According to rev-vdW-DF2, AlMeCl2 adsorbed on bare Cu(111) (molecularly adsorbed at 1.14 per nm²) has a shortest bond from adsorbate Al to surface Cu of 2.50 Å.
According to rev-vdW-DF2, Al(CH3)2 on copper-covered, Al-terminated θ-CuAl2(001) (Cu coverage 21.9 nm⁻²) (surface cell area 1.46 nm²) (remark: the surface itself rearranges; the layer rearranges into a lower form than its reference; an adsorbed state may be short-lived; the layer has a lower arrangement that the search missed; the layer is metastable) has a shortest bond from adsorbate Al to surface Cu of 2.45 Å, a shortest bond from adsorbate C to surface Cu of 2.27 Å, a longest Al-C bond length within the adsorbate of 2.04 Å and a longest C-H bond length within the adsorbate of 1.12 Å.